DFT results

[ωB97M-V/SMD//B3LYP-D4 with no outer waters] aqueous [TiO(C2F3O2)(OH)(H2O)3], distorted octahedral, singlet, ligand bound by 1 carboxyl O; ligand, in any protonation state: trifluoroacetate: intrinsic atomic orbital (IAO) charge of the Ti atom = 1.39 e, intrinsic atomic orbital charge on the trifluoroacetate ligand = -0.68 e, mean IAO fragment charge per aquo ligand = 0.14 e, intrinsic atomic orbital (IAO) charge of the hydroxo ligand = -0.44 e, O(oxo) IAO charge = -0.68 e, IAO partial charge of the most positively charged hydrogen atom = 0.446 e
[CCSD(T)//ωB97X-D3(BJ)] gaseous AsMe3, name: trimethylarsine: vertical IP = 8.67 eV, IE_ad = 8.02 eV
[r²SCAN] amorphous InGaZnO4 (cooled at 3 K/ps), H atom (neighbours In at 1.77 Å (which has 3 O), Ga at 1.94 Å (4 O); nearest O at 2.30 and 2.65 Å) at an O vacancy holding one H (charge 0; as H on metal; the missing O was bonded to 3 In; nearest metals In at 2.1 Å, In at 2.1 Å, In at 2.2 Å, Zn at 2.9 Å and Ga at 3.5 Å) (remark: a learned potential made the glass; it may ionize in a larger cell; this form is never the stable one in HSE06): l = 0 component of the spin population in the atom's PAW augmentation sphere = 0.028 electrons
[HSE06-D3(BJ)//r²SCAN+rVV10] fluorinated wurtzite ZnO(0001), with 5.6 bridging F per nm², etch step *ZnF + HF(g) → *ZnF-F + H (on 1 O) (HF splitting its H-F bond), at a site with one O that starts bonded to Zn at 1.93, Zn at 1.93, Zn at 1.93 and Zn at 1.98 Å, 1.08 nm² cell (remark: not checked against measurements; other bonds change too; the polar slab has an unscreened field): energy of the same dissociation (from the separated reactants to its lowest product found, which may be bonded otherwise than in the equation) = -0.82 eV
[HISS] 4H-SiC, nickel incorporated on the silicon sublattice, on the hexagonal site of Si, net spin 2 μB at charge 0 and 3 μB at charge -1 (remark: such values missed their lab check): reorganisation energy λ for q = 0, starting at the q = -1 equilibrium geometry = 0.29 eV, Huang–Rhys S of the final charge state 0 after a vertical transition at the geometry of charge state -1 = 4.0, effective vibrational quantum ħΩ at charge 0 along the generalized coordinate Q between charge states 0 and -1 = 60 meV, reorganisation energy λ for q = -1, starting at the q = 0 equilibrium geometry = 0.30 eV, Huang–Rhys S of the final charge state -1 after a vertical transition at the geometry of charge state 0 = 4.0, effective vibrational quantum ħΩ at charge -1 along the generalized coordinate Q between charge states 0 and -1 = 62 meV
[HSE06] O vacancy near the amorphous-Al₂O₃/bixbyite-In₂O₃(001) interface, 0.1 Å into the amorphous Al2O3 from interface 1, at a site bonded to 2 Al + 2 In (remark: one site in one model): total spin moment in charge state 0 = 0.00 μB, shortest In-In distance across the vacancy in charge state 0 = 2.82 Å
[r²SCAN] MgO (#225), boron incorporated on the oxygen sublattice (remark: the spin is unsure): local magnetic moment on the B atom in charge state +4, within its PAW sphere = 0.13 μB, local magnetic moment on the B atom in charge state 0, within its PAW sphere = 1.07 μB, local magnetic moment on the B atom in charge state -1, within its PAW sphere = 0.67 μB, local magnetic moment on the B atom in charge state -2, within its PAW sphere = 0.32 μB
[LC-ωPBE-D3(BJ)/SMD//B3LYP-D4] aqueous cleavage of the Al-O bond of Al(OH)2(H2O)-OSi(OH)3 (a cluster model of a silicate of Al) by HO2⁻ (keeping its O-O bond), 3 further explicit waters, etchant at 1 mol/L, a path on which the metal first binds the new group (remark: this method missed its lab check; includes the metal's uptake of water; the metal may hold too few waters; forms with a further bridge, which can be much lower, were left out): ΔGRC relative to isolated reactants (T = 25 °C) = -65.5 kJ mol⁻¹, ΔG(separated reactants → TS1) for Al-O formation with 2 H transfers at 25 °C = -7.0 kJ mol⁻¹, free energy of intermediate 1 (bond not yet cleaved, new ligand other than water bound to the metal) at 25 °C with respect to the separated reactants = -56.2 kJ mol⁻¹, Gibbs free energy of TS2 (2 H transfers) relative to the separated reactants at 25 °C = 1.8 kJ mol⁻¹, Gibbs free energy of the second intermediate (bond intact, new non-water ligand on the metal) relative to the separated reactants at 25 °C = -14.4 kJ mol⁻¹, Gibbs free energy change from the isolated reactants to transition state 3 (aluminum–oxygen bond scission) at 25 °C = -8.9 kJ mol⁻¹